First-principles data

We ran r2SCAN+rVV10 on single Nb atom on freestanding monolayer 1H-WSe₂ with one W and three adjacent Se atoms removed from the upper face (at its adsorption site for approach from above) and found that its net atomic charge of Nb from Bader analysis is 1.20 e, its Hirshfeld spin moment of Nb is 0.04 Bohr magnetons, its total magnetization is 1 Bohr magnetons, its shortest Nb-Se distance is 2.52 angstrom and its shortest Nb-W distance is 3.08 angstrom.